Crystal  Symmetry  System  Method  Remark  Adsorption energy per N atom (against ½ N2, negative if bound, without zero-point energy) [eV]
Pt  Fm-3m  freestanding 0.68 nm thick membrane with (111) surface orientation, made, 3 atomic planes, ordered array of 7.5 N adatoms per nm² on the upper surface  r2SCAN on rescaled PBEsol geometries  not checked against measurements  0.64